Relaxed structures from a DFT study of atomic N adsorbed on bare β-Si3N4(10-10)

They can include metastable forms and reference structures, such as a clean host or a free molecule. Learned potentials proposed many of the starting structures, and made any amorphous part.

A slab (H12N49Si36, net moment 3 μB), relaxed in r2SCAN+rVV10 with the first 48 atoms held:
97
Lattice="11.5584 0 0 -1.5723 11.451 0 0 0 23" pbc="T T F"
H 10.957 0.417 5
H 8.768 2.325 5
H 6.58 4.234 5
H 4.391 6.143 5
H 2.203 8.051 5
H 0.014 9.96 5
H 4.838 0.961 6.159
H 2.649 2.869 6.159
H 0.461 4.778 6.159
H 9.831 6.686 6.159
H 7.642 8.595 6.159
H 5.454 10.504 6.159
Si 10.872 0.317 6.477
Si 8.683 2.225 6.477
Si 6.495 4.134 6.477
Si 4.306 6.042 6.477
Si 2.118 7.951 6.477
Si -0.071 9.859 6.477
N 5.232 0.477 6.955
N 9.247 0.663 6.975
N 3.044 2.386 6.955
N 7.058 2.571 6.975
N 0.855 4.294 6.955
N 4.87 4.48 6.975
N 10.225 6.203 6.955
N 2.681 6.388 6.975
N 8.037 8.111 6.955
N 0.493 8.297 6.975
N 5.848 10.02 6.955
N 9.863 10.205 6.975
N 0.355 1.511 7.179
N 9.725 3.42 7.179
N 7.536 5.328 7.179
N 5.348 7.237 7.179
N 3.159 9.145 7.179
N 0.971 11.054 7.179
Si 1.998 1.187 7.629
Si -0.191 3.095 7.629
Si 9.18 5.003 7.629
Si 6.991 6.912 7.629
Si 4.803 8.82 7.629
Si 2.614 10.729 7.629
Si 6.138 1.516 7.997
Si 3.95 3.425 7.997
Si 1.761 5.333 7.997
Si -0.427 7.242 7.997
Si 8.943 9.15 7.997
Si 6.754 11.059 7.997
N 7.287 0.634 8.948
N 5.085 2.534 8.94
N 2.872 4.405 8.938
N 10.048 8.221 8.939
N 7.904 10.169 8.938
N 0.676 6.307 8.951
N 5.04 8.996 9.313
N 2.784 10.963 9.313
N 2.024 1.158 9.396
N -0.111 3.141 9.381
N 9.236 5.065 9.382
N 6.982 6.909 9.397
Si 3.923 9.995 10.223
Si 1.137 2.346 10.33
Si 10.5 4.287 10.333
Si 8.279 6.195 10.331
Si 3.321 0.401 10.358
Si 6.057 8.093 10.36
Si 7.243 0.572 10.705
Si 5.072 2.574 10.682
Si 2.923 4.489 10.696
Si 0.718 6.345 10.745
Si 10.139 8.276 10.698
N 2.848 8.769 10.702
Si 7.95 10.145 10.68
N 8.969 0.319 11.133
N 6.759 2.246 11.131
N 4.63 4.227 11.081
N 9.65 9.93 11.082
Si 10.055 1.539 11.231
Si 7.832 3.478 11.23
Si 5.651 5.501 11.208
N 2.4 6.045 11.168
N 0.196 7.971 11.166
Si -0.774 11.104 11.206
N 0.129 1.207 11.324
N 9.459 3.098 11.275
N 7.281 5.049 11.327
N 4.008 1.522 11.386
N 2.069 3.225 11.374
N -0.269 5.202 11.401
N 5.011 7.025 11.382
N 9.017 7.242 11.378
N 7.074 8.931 11.38
N 0.824 10.677 11.378
N 4.699 10.897 11.363
Si 3.292 7.408 11.666
Si 1.435 9.028 11.663
N 2.43 8.296 12.906
